orthorhombic Sb₂Se₂Te (No. 62) (temperature: 600, bands: hse06, carriers: electrons, doping: 19) was studied in r²SCAN's bands fitted to HSE06's (with spin-orbit coupling), where its input bandgap (HSE06+SOC) equals 0.87 eV.
Se2S (P2/c) (temperature: 900, bands: hse06, carriers: electrons, doping: 19) was studied in r²SCAN's bands fitted to HSE06's (with spin-orbit coupling), where its input bandgap (HSE06+SOC) equals 1.95 eV.
Within r²SCAN's bands fitted to HSE06's (with spin-orbit coupling), AgScTe2 (R3m) (temperature: 900, bands: hse06, carriers: electrons, doping: 19) is found to have an input bandgap (HSE06+SOC) of 0.70 eV.
Within r²SCAN's bands fitted to HSE06's (with spin-orbit coupling), orthorhombic Cs₂Se₄Zn₃ (No. 72) (temperature: 900, bands: hse06, carriers: electrons, doping: 19) is found to have an input bandgap (HSE06+SOC) of 3.14 eV.
Ru2InGa4Al (Pnnm) (temperature: 600, bands: hse06, carriers: holes, doping: 19) was studied in r²SCAN's bands fitted to HSE06's (with spin-orbit coupling), where its input bandgap (HSE06+SOC) equals 0.35 eV.
Within r²SCAN's bands fitted to HSE06's (with spin-orbit coupling), orthorhombic PdSSe (No. 19) (temperature: 300, bands: hse06, carriers: electrons, doping: 19) is found to have an input bandgap (HSE06+SOC) of 0.83 eV.
Within r²SCAN's bands fitted to HSE06's (with spin-orbit coupling), rhombohedral As₂Ba₃O₈ (No. 166) (temperature: 900, bands: hse06, carriers: electrons, doping: 19) is found to have an input bandgap (HSE06+SOC) of 6.27 eV.
Within r²SCAN's bands fitted to HSE06's (with spin-orbit coupling), HgZn2Sb3 (P21/c) (temperature: 600, bands: hse06, carriers: holes, doping: 19) is found to have an input bandgap (HSE06+SOC) of 0.57 eV.
Within r²SCAN's bands fitted to HSE06's (with spin-orbit coupling), monoclinic Ba₃GaN₃ (No. 14) (temperature: 900, bands: hse06, carriers: electrons, doping: 19) is found to have an input bandgap (HSE06+SOC) of 2.40 eV.
orthorhombic AgNaSb₂ (No. 19) was studied in r²SCAN's bands fitted to HSE06's (with spin-orbit coupling), where its input bandgap (HSE06+SOC) equals 0.31 eV.
Within r²SCAN's bands fitted to HSE06's (with spin-orbit coupling), tetragonal BiNSe₂Th (No. 129) (temperature: 600, bands: hse06, carriers: holes, doping: 19) is found to have an input bandgap (HSE06+SOC) of 0.31 eV.
Within r²SCAN's bands fitted to HSE06's (with spin-orbit coupling), tetragonal Cu₄MgNb₂Te₈ (No. 121) is found to have an input bandgap (HSE06+SOC) of 1.45 eV.